First-principles data

## rhombohedral Sc₈C₃N (R-3m), neutral nitrogen vacancy (VN), 48-atom cell, from the pure elements
PET-OMAD-S (machine-learned potential) results
formation enthalpy: 4.39 eV

## triclinic In₅GaSb₆ (P1), neutral gallium-on-antimony antisite (GaSb) (site 1 of 3), 36-atom cell, from the pure elements
HSE06 results
remark: doubtful: it includes the strain energy of another functional's geometry
formation enthalpy: 1.72 eV

## rhombohedral Mg₄Zn₃O₇ (R3), neutral zinc vacancy (VZn), 28-atom cell, from the pure elements
PBEsol results
formation enthalpy: 4.64 eV

## Sc2HfB6 (P6/mmm), neutral B interstitial, 27-atom cell, from the pure elements
PET-MAD-S 1.6 (machine-learned potential) results
formation enthalpy: 4.09 eV

## Sc2Ga2GeO8 (C2/m), neutral O vacancy (next to 2 Ga and 1 Ge), 26-atom cell, from the pure elements
HSE06 results
formation enthalpy: 5.41 eV

## rhombohedral SnGe₅Si₈ (R3m), neutral interstitial hydrogen atom (Hᵢ), 42-atom cell, from the pure elements
r²SCAN results
formation enthalpy: 1.43 eV

## cubic LiBa₄Ta₃O₁₂ (Im-3m), neutral lithium-on-tantalum antisite (LiTa), 40-atom cell, from the pure elements
PET-OMat-S (machine-learned potential) results
formation enthalpy: 10.85 eV

## tetragonal AgCu₃ (P4/mmm), neutral copper vacancy (VCu) (next to 12 Cu), 32-atom cell, Cu-rich
PET-MAD-S 1.6 (machine-learned potential) results
formation enthalpy: 1.15 eV

## HgZn5Se6 (R3), neutral Zn interstitial, 24-atom cell, from the pure elements
PBEsol results
formation enthalpy: 1.96 eV

## rhombohedral La₃MoO₆ (R-3), neutral lanthanum vacancy (VLa), 40-atom cell, from the pure elements
HSE06 results
remark: not the ground state
formation enthalpy: 5.02 eV

## BaThP2O8 (C2/c), neutral O vacancy (site 2 of 4), 48-atom cell, from the pure elements
r²SCAN+D4 results
formation enthalpy: 5.11 eV

## trigonal GaBAs₂ (P3m1), neutral boron-on-gallium antisite (BGa) (site 1 of 3), 48-atom cell, from the pure elements
PBEsol results
formation enthalpy: 0.42 eV

## Ga2Al4N3P3 (P3m1), neutral Cu interstitial, 48-atom cell, from the pure elements
HSE06 results
remark: doubtful: it includes the strain energy of another functional's geometry
formation enthalpy: 2.27 eV

## monoclinic Pt₃In (C2/m), neutral platinum vacancy (VPt) (site 1 of 3), 32-atom cell, In-rich
PET-OMAD-S (machine-learned potential) results
formation enthalpy: 0.54 eV

## monoclinic Mg₃Sn₂ZnO₆ (Pm), neutral oxygen vacancy (VO) (next to 4 Mg), 24-atom cell, from the pure elements
r²SCAN+D3(BJ) results
formation enthalpy: 5.99 eV

## monoclinic PdNi₃N (C2/m), neutral nitrogen vacancy (VN), 30-atom cell, from the pure elements
N12 results
remark: doubtful: it includes the strain energy of another functional's geometry
formation enthalpy: 0.04 eV